{"formula": "gaseous GaMe3(py)", "case": "name: trimethyl(pyridine)gallium", "xc": "ωB97X-D3(BJ)", "Ga Hirshfeld charge [e]": 0.39, "Hirshfeld charge q(CH3) of each methyl ligand [e]": -0.23, "Hirshfeld population charge on the pyridine ligand [e]": 0.29}